Calculated properties

1. gas-phase dissociation Ge(Me-amd)2⁻ (rearranged) → Ge(Me-amd)⁻ (rearranged) + Me-amd, Me-amd: N,N'-dimethylacetamidinato: ωB97M-V//ωB97X-D3(BJ) (remark: not checked against measurements; the ion is at best metastable) dissociation energy at 0 K 2.26 eV
2. amorphous MgSiO3 with one added Mo atom, total charge +1, EF halfway between the band edges, sample mean over cells with the metal at each cell's lowest-energy site: r2SCAN (remark: not checked against measurements; a learned potential made the glass; the glass settled further in some cells) solution energy (against bulk Mo) 3.03 eV, solution energy (against a free Mo atom) -2.58 eV
3. polar Pca2₁ HfO2 containing In on 6.25% of cation sites together with compensating O-site vacancies on 1.56% of O sites, polar-phase (001) in-plane lattice, ε∥ = +2%, this phase in its lowest-energy epitaxial orientation, single quasirandom Hf30In2O63 supercell: PBEsol (remark: not checked against measurements) shortest edge of the pseudocubic cell 4.969 Å, middle edge of the pseudocubic cell 5.129 Å, longest edge of the pseudocubic cell 5.335 Å
4. (101) surface of α-cristobalite SiO2 with 4.9 Q³ silanols/nm², band of the Si-O stretch of OH bonded to Si (mixed with the bend of OH bonded to Si; motion of the slab's own bonds; the higher in wavenumber of 2 such; 3 modes per cell) at the reacting site after the step O-H* + HfCp2Me2 → O-Hf(C5H5)2Me* + CH4, lateral cell size 1.6 nm²: rev-vdW-DF2 (remark: not checked against measurements; the product may have lower forms) infrared intensity (per cell, field normal to the surface) 9.6 km/mol
5. hydroxylated m-ZrO2(-111) (4.5 μ-OH per nm²), band of the Hf-O stretch of OH bonded to Hf and Zr (mixed with the bend of OH bonded to Hf and Zr; Hf-O stretch of O bonded to Hf and two Zr; one mode per cell) at the reacting site after the step O-H* + HfCl4 → O-HfCl3* + HCl, lateral cell size 1.3 nm²: PBEsol (remark: the product may have lower forms) mean length of the stretching bonds 2.060 Å
6. polar orthorhombic Hf0.5Zr0.5O2 (space group Pca2_1) with 3.12% of the cations replaced by Al and 1.56% of the anions replaced by H, unstressed, a single quasi-random Zr16Hf15AlO63H supercell, uniform P reversal in which polar and spacer layers trade places: PBEsol (remark: the same calculation in r2SCAN+rVV10 missed its lab check; another path to the same state is lower; real films switch at far lower fields) intrinsic coercive field from the path's steepest slope (forward) 17.1 MV/cm, intrinsic coercive field from the path's steepest slope (backward) 14.6 MV/cm
7. HfZrO4 (Pc), Y on Zr's site next to a vacancy of O, an ordered alloy, in its lowest form at each charge: r2SCAN (remark: not checked against measurements) relaxation volume (charge +1, Fermi level at the valence band top) 4.6 Å³, relaxation volume (charge +1, Fermi level at the conduction band bottom) 6.7 Å³, slope of the formation energy with tensile biaxial strain in the (001) plane (charge +1, Fermi level at the valence band top) -43 meV/%, slope of the formation energy with tensile strain under uniaxial stress along [100] (charge +1, Fermi level at the valence band top) -28 meV/%
8. cubic Y2O3 (Ia-3), Si on Y's site next to interstitial H, charge 0, C3 symmetry, atom: the defect's H, with 1 Si as neighbours: r2SCAN (remark: the structure may be metastable in r2SCAN) single-atom (Einstein) wavenumber (stiffest axis, with all other atoms held) 2304 cm-1, single-atom (Einstein) wavenumber (middle axis, with all other atoms held) 896 cm-1, single-atom (Einstein) wavenumber (softest axis, with all other atoms held) 891 cm-1
9. Pbca Hf0.5Zr0.5O2 with 6.25% La cation-site substitution, 1.56% compensating O-site vacancies and 1.56% uncompensated O-site vacancies, fully relaxed, single Hf15Zr15La2O62 SQS: LDA (remark: not checked against measurements) calculated band gap (counting any defect levels) 0.29 eV
10. rutile MgF2 (P42/mnm), Rh on Mg's site: DD-RSH-CAM zero phonon line (hole capture at charge 0) 7.47 eV, relaxation energy (hole capture at charge 0) 2.62 eV, mean phonon energy (hole capture at charge 0) 55 meV, lower bound on the Huang Rhys factor (hole capture at charge 0) 47.2, classical barrier to nonradiative capture (hole capture at charge 0) 2.24 eV, emission peak if radiative (hole capture at charge 0) 4.85 eV
11. MoCl5 on the fluorinated anatase TiO2(101) surface, terminal F 5.2 nm⁻², bridging F 5.2 nm⁻², associative (non-dissociative) adsorption at 0.86 nm⁻²: r2SCAN+rVV10 (remark: the gap nearly closes, so it's sensitive to the cell and method) shortest bond from adsorbate Mo to surface F 2.24 Å, largest change in Mo-Cl bond length on adsorption 0.042 Å
12. V_O–F complex near the a-HfO2/a-SiO2 interface, 2.7 Å deep in a-HfO2, measured from interface 1: HSE06 (remark: one site in one model) net spin moment (charge state -1) 0.00 μB, length of the F atom's shortest bond, to Hf (charge state -1) 2.127 Å, intrinsic atomic orbital (IAO) charge of the F atom (charge state -1) -0.47 e
13. Ta2N (P-31m), Ge on N's site, the lowest of the inequivalent sites: r2SCAN Bader charge of Ge -1.44 e, magnetic moment of Ge 0 μB, relaxation volume 16.4 Å³, shortest Ge-Ta distance 2.40 Å
14. ZrSi2 (Cmcm, orthorhombic), Be impurity, rich limits from the elemental reference phases or the onset of spontaneous vacancy formation, neglecting secondary compound phases: RPBE on r2SCAN geometries (remark: the same calculation in r2SCAN missed its lab check) equilibrium activation energy of diffusion by Si vacancies, from its most stable site (Zr-rich) 1.46 eV, equilibrium activation energy of diffusion by Si vacancies, from its most stable site (Si-rich) 2.29 eV
15. HCOOH(ads) → COOH(ads) + H(ads) on Ru(10-15) with 0.6 nm⁻² of preadsorbed para-cymene, 1.69 nm² cell, cymene: p-cymene: harmonic transition-state theory on r2SCAN+rVV10//rev-vdW-DF2 (remark: the same calculation in rev-vdW-DF2 missed its lab check on clean surfaces' barriers; an adsorbed state may be short-lived; the search may have missed a lower arrangement of the layer) log10 of the forward rate constant in s⁻¹ (200 °C) 9.3, log10 of the forward rate constant in s⁻¹ (300 °C) 10.0, log10 of the forward rate constant in s⁻¹ (400 °C) 10.6
16. F out-diffusion at the Cu(111) surface, F coverage 5.9 atoms/nm² (3 per cell), most weakly bound atom moving from its most stable subsurface site (depth ≤ 2.15 Å) to its most stable surface site, the rest staying adsorbed: r2SCAN+rVV10 on rescaled rev-vdW-DF2 geometries (remark: not checked against measurements; a host atom moved far off its site; metastable, as a structure with another adatom moved lies lower; a lower route may have been missed; the saddle leads to a state with another adatom moved) overall barrier (without zero-point energy) 0.09 eV